First-principles data

| compound | space group | method | volume per atom [A^3/atom] |
|---|---|---|---|
| Tl3Y3SnS8 | R-3m, No. 166 | r2SCAN+rVV10 | 27.0 |
| BaSnSb | P-6m2, No. 187 | r2SCAN+rVV10 | 36.0 |
| Bi2Te2Cl | C2/m, No. 12 | r2SCAN+rVV10 | 35.0 |
| CaAg2ZnGa | Imm2, No. 44 | r²SCAN | 20.4 |